* gas-phase dissociative electron attachment e⁻ + Ru(CO)3(CNMe) → Ru(CO)2(CNMe)⁻ + CO, CNMe: methyl isocyanide: ωB97M-V//ωB97X-D3(BJ) (remark: not checked against measurements) thermodynamic threshold (T = 0 K) 0.66 eV
* a-InGaZnO (In:Ga:Zn = 5:1:3), Zn atom (bonded to 4 O; 3.75 Å from the defect) at an O vacancy holding one H (charge +1; as H on metal; the missing O was bonded to 2 In and 1 Zn; nearest metals In at 2.1 Å, In at 2.1 Å, Zn at 2.2 Å, In at 3.2 Å and Zn at 3.2 Å): r2SCAN (remark: not checked against measurements; a learned potential made the glass; without the cell's charged background, about 0.2 eV higher per unit of positive charge; with the core hole its sign may differ) Zn 1s binding energy shift in the initial-state approximation, relative to the Zn mean in the pristine film -0.30 eV, initial-state zinc 1s core-electron binding energy minus that of the same atom without the defect 0.03 eV
* amorphous InGaZnO4, O atom (bonded to 1 In, 2 Ga and 1 Zn at 1.86 to 2.22 Å), defect-free, quenched sample 3: LAK on r2SCAN geometries (remark: such values missed their lab check; a learned potential made the glass) ¹⁷O quadrupole coupling C_Q (eQV_zz/h) 1.74 MHz
* TiO2:Mg (rutile, 1 Mg_Ti + 1 V_O in 8 f.u.), lowest arrangement found, (001) film at -2% biaxial strain, space group Cm: r2SCAN+rVV10 (remark: not checked against measurements) average distance from Mg to its bonded neighbors 1.969 Å, shortest Mg–ligand distance 1.937 Å, Mg-site ECoN 4.9, maximum deviation of magnesium from its ideal crystallographic position 0.14 Å, average distance from Ti to its bonded neighbors 1.921 Å, shortest Ti–ligand distance 1.755 Å
* HfSiO4 in I41/amd, vacancy of Si, charge -1, spin 1/2, about C1 symmetry, nucleus: Hf with 8 O at 1.95 to 2.36 Å, 4.26 Å from the atom with the most spin: PBEsol on HSE06 geometries (remark: the isotropic part lacks core polarization) ¹⁷⁷Hf Fermi contact hyperfine interaction 9.62 MHz, axial hyperfine constant b of hafnium-177 with A∥ = a + 2b 0.93 MHz
* wurtzite GaN in P63mc, P on N's site next to a vacancy of N, in its lowest form at each charge: DD-r2SCAN (remark: not checked against measurements) algebraically smallest eigenvalue of P_ij, the elastic dipole tensor, in the +1 charge state with E_F at the valence-band edge (positive if the crystal expands) 13.2 eV, middle of the three eigenvalues of the elastic dipole P, charge state q = +1, Fermi level pinned at the VBM, P > 0 for expansion 18.5 eV, largest elastic dipole eigenvalue at charge +1, Fermi energy at the valence-band maximum (positive if the lattice expands) 19.4 eV
* the gas-phase ion-pair formation e⁻ + Ru(C2Me2)(CO)4 → Ru(C2Me2)(CO)3⁻ + CO⁺ + e⁻, C2Me2: 2-butyne: r2SCAN-D4//ωB97X-D3(BJ) (remark: not checked against measurements) thermodynamic threshold (T = 0 K) 13.40 eV
* Si0.5Ge0.5(100)-(2×1), with one H on each dimer atom, then modified (added HCl: 2.4 per nm²), recoil ejection of SiCl3 from the surface, kick along the outward normal to the group SiCl3 as a whole, which has 1 Si-Ge bond to the surface and whose Si lies 1.08 Å below the highest atom, 1.22 nm² cell at 0 K: r2SCAN molecular dynamics (remark: not checked against measurements) outward E_kin of SiCl3 after escape (estimate for 3.928 eV recoil) 0.06 eV, outward E_kin of SiCl3 after escape (estimate for 4.144 eV recoil) 0.28 eV